Computed values

ZnBaAsF (P4/nmm, no. 129) was studied in r²SCAN+rVV10, where its cell volume per atom equals 21.0 Å³/atom.

Within r²SCAN, Ho5S7 (C2/m) is found to have an elongation ratio of the Wulff shape of 1.02, a degree of flatness of the equilibrium particle shape of 1.085, a largest {hkl} Wulff area fraction of 54 %, an average surface energy of the equilibrium crystal shape of 0.71 J m-2, an energy of formation of a 5 nm nanocrystal of -2.261 eV atom⁻¹ and an ECS sphericity of 0.87.

Within r²SCAN, the Sn₄AuRh₂(101̄1) surface (R3̄m, no. 166) is found to have a γ_surf of 0.89 J m-2.

BiLaCaSrO₆ (Pc, no. 7) was studied in a fit to the RPA's screening (on r²SCAN's bands), where its inverse screening length equals 1.39 Å⁻¹.

Pt₂ScSi (Cmcm, no. 63) was studied in r²SCAN, where its modulus of elasticity in shear equals 78 GPa and its Young's modulus equals 206 GPa.

the Al₄Ni₂Sc₃(112̄0) surface (P6̄, no. 174) (treated as non-magnetic) was studied in r²SCAN, where its γ_surf equals 1.70 J m-2.

the hexagonal InNi₃(101̄0) surface was studied in RPBE, where its DFT-RPBE adsorption energy E_ads of H equals -0.43 eV.

the ZnPtHf(110) surface (Pnma, no. 62) was studied in GGA-PBEsol, where its E_vac − EF equals 4.21 eV.

the Hf₈N₅(001) surface (P4̄m2, no. 115) was studied in r²SCAN, where its γ_surf equals 1.73 J m-2.

AlTi7N8 (Fm-3m) was studied in r²SCAN+rVV10, where its net magnetic moment μ equals 0.00 μ_B/atom.

Within r²SCAN, the columbite-type Nb₂MgO₆(010) surface is found to have a ΔE_H* (anion site) of 0.69 eV.

Al₂MgTe₄ (I4̄, no. 82) was studied in an optimally tuned hybrid with spin-orbit coupling, where its calculated VBM–CBM gap equals 3.18 eV.